Calculations on the (001) surface of Pd5CdSe in P4/mmm with RPBE yield a hydrogen adsorption energy calculated with the RPBE functional of -0.62 eV.
Calculations on Cd2Ge5Se12 in I-4 with r2SCAN+rVV10 yield a heat of formation of -0.4 eV/atom.
Calculations on Lu2Pd in I4/mmm with r²SCAN yield a cell volume per atom of 24 Å3/atom.
Calculations on dilute Sn in Cu (425 °C) with GGA-PBEsol yield a binding energy of the solute–vacancy pair of 0.367 eV and an activation barrier for impurity exchange with a neighbouring vacancy of 0.414 eV.
With GGA-PBE, we obtain for the (001) surface of RbPt2Ge2 in I4/mmm a vacuum work function of 1.1 eV.
With HSE (32% exact exchange) with Kumagai-Oba charge correction, we obtain for strained Al20Ga26B2N48:C with ε = −1.5% a (+1/−1) charge transition level (CTL) depth of 0.512 eV and a U (correlation energy) of -0.0138 eV.
Calculations on a 4H-SiC crystal grown in hydrogen (10^−1 bar, 2030 °C, anion share 1) with Al incorporated at 10^20.45 cm⁻³ with our DFT code (r2SCAN) (remark: hydrogen from H2 or its compound with the anion, whichever gives it the lower chemical potential) yield a log10 of the hole concentration in cm⁻³ of 20.45, an acceptor ionization energy EA of 0.160 eV, a log10 of the solid solubility limit in atoms/cm³ of 20.50 and a thermodynamic supersaturation of -0.0476 eV.
Calculations on CsMgCl3 in P63/mmc with TASK yield a computed difference between the minimum direct gap and the fundamental gap with the TASK functional of 0.00 eV.
With a learned potential, on slabs that it relaxed and DFT didn't, we obtain for EuZnAsF in R-3m an area-weighted surface energy of the Wulff shape (MLIP-relaxed slabs, no DFT relaxation) of 0.50 J m-2, a Wulff area fraction of the main facet family from slabs relaxed with a machine-learning potential but not with DFT of 79 %, a Wulff shape flatness (MLIP-relaxed slabs, no DFT relaxation) of 1.06, an equilibrium crystal shape (ECS) elongation from MLFF-relaxed slabs without DFT relaxation of 1 and a sphericity Ψ of the Wulff construction from slabs optimized with a machine-learned interatomic potential and not with DFT of 0.84.
With r2SCAN+rVV10, we obtain for WMo2S6 in Cmcm a volumetric mass density of 5.79 g cm⁻³, a signed distance to the hull of all other phases (positive above) of -2 meV/atom and a cohesive energy per atom of 5.29 eV/atom.
With VASP (PBE), we obtain for TiC electrode on a HfO2/SiO2 bilayer (2.1 nm/0.7 nm) with the oxygen plane missing 3 of its atoms, the contact plane missing 4 and the second plane containing 3 nitrogen a VGS(th) of 0.375 V, a log₁₀ Jg of -5.66 A/cm², a channel sheet charge density of 4.52 10¹²/cm² and an effective work function (EWF) of 4.58 eV.
With GGA-PBE, we obtain for CsSc4Ru2Te in Cmcm a computed energy gap of 0.0 eV.
Calculations on Os/Ru/Rh(111) at 190 °C and 10000 Pa with our DFT code (PBE) yield an energy of the most favorable exchange with the second layer of -0.11 eV, an energy barrier for O + H of 1.75 eV, an energy barrier for the OH + H reaction of 0.76 eV and a log10 t_clean (t_clean in seconds) of 5.37.
Calculations on BaHF in F-43m with vdW-DF-cx yield a cell volume per atom of 20 Å3/atom.
With r²SCAN, we obtain for Ba2Rh3IrP4 in P-4m2 a heat of formation of -1.1 eV/atom.
With the study of a defect (r2SCAN+rVV10, against HSE06's band edges), we obtain for an In substitutional on Sn (In_Sn) in TlSnBr3 in Cmcm a defect formation energy at mid-gap under the most favorable growth conditions of 0.36 eV and an emission peak energy of 0.41 eV.
With DFT-LDA, we obtain for NaBa3SbO6 in R-3c a net magnetic moment μ of 0.0 μ_B/atom.
With r²SCAN, we obtain for Pt6In2Ga2B in R-3m a volumetric mass density of 13.65 g cm⁻³, a signed distance to the hull of all other phases (positive above) of 36 meV/atom, a cohesive energy per atom of 5.16 eV/atom and an electronic density of states at the Fermi level N(EF) of 0.30 per eV per atom.
Calculations on WS2 containing 10^20.45 Nb atoms/cm³, grown at 1100 °C and anion richness 0.9 (0 = anion-poor, 1 = anion-rich) with VASP (PBEsol with hybrid band edges) yield a log10 of the hole concentration in cm⁻³ of 20.45 and a thermodynamic supersaturation of -0.0816 eV.
Calculations on Cs2ICl in I4/mmm with r2SCAN+rVV10 yield a computed energy gap of 5.1 eV.
With r²SCAN, we obtain for ScTiCu4 in P4/mmm a heat of formation of -0.2 eV/atom.
With our DFT code (r2SCAN), we obtain for ZnTe with 10% CdTe, doped with 10^20.2 cm⁻³ As, grown at 1000 °C with anion share 0.2 a log10 of the hole concentration in cm⁻³ of 20.20 and a base-10 logarithm of the compensating charge per cubic centimeter of 16.59.
With r²SCAN, we obtain for the (112) surface of HfPdAg in I4mm a surface energy of 1.8 J m-2.
With HSE, we obtain for MgCdP2O7 in P21/c a heat of formation of -2.3 eV/atom.